Simulation summary

amorphous InGaZnO4, Ga atom (neighbours O at 1.88, 1.89, 1.95, 1.99 and 2.09 Å; nearest metal Zn at 3.08 Å; 2.48 Å from the defect) at interstitial H (charge +1; as a hydroxyl; nearest metals Ga at 2.4 Å, Ga at 2.5 Å, Zn at 2.7 Å, Ga at 3.0 Å and Ga at 3.1 Å); r2SCAN meta-GGA (remark: such values missed their lab check; a learned potential made the glass); ⁷¹Ga NMR quadrupolar coupling parameter C_Q -17.7 MHz; electric field gradient asymmetry parameter 0.58